First-principles data

Q: What does r²SCAN give for Cu3Ge4La2Sc in P-4m2, tetragonal?
A: The heat of formation is -0.65 eV/atom.

Task: estimate the r²SCAN+rVV10 result for IrNb3S8 in C2/m.
Answer: heat of formation -0.96 eV/atom

Q: What does r²SCAN give for FePt2 in C2/m, monoclinic?
A: The heat of formation is -0.27 eV/atom.

Task: estimate the r²SCAN result for AlTiV in C2/m, monoclinic.
Answer: heat of formation -0.29 eV/atom

Task: estimate the r²SCAN result for Ir2Nb3Rh in P4/mmm, tetragonal.
Answer: heat of formation -0.55 eV/atom

Task: estimate the r²SCAN result for Hf2NbMn9 in R-3m.
Answer: heat of formation 0.01 eV/atom

Q: What does r²SCAN+U give for CaFeO8S2 in C2/m, monoclinic?
A: The heat of formation is -2.01 eV/atom.

Q: What does r²SCAN give for Nb2Zr in I4/mmm, tetragonal?
A: The heat of formation is 0.06 eV/atom.

Task: estimate the r²SCAN result for Hg2CuTi-type AlMn2Ni.
Answer: heat of formation -0.31 eV/atom

Q: What does r²SCAN give for CoTe6Ti3 in R-3, rhombohedral?
A: The heat of formation is -0.69 eV/atom.

Q: What does r²SCAN+rVV10 give for Cl3GaH6N2 in C2/m, monoclinic?
A: The heat of formation is -0.83 eV/atom.

Q: What does r²SCAN give for PdSn2Sr in Cmcm, orthorhombic?
A: The heat of formation is -0.71 eV/atom.